Calculations on Ti_3/GaN(10-10) (clean surface) with r²SCAN+rVV10 (remark: this method missed its lab check; reactions weren't searched for, so a lower one may exist) yield an energy difference E(surface bonds broken) − E(lowest intact form) of -0.80 eV.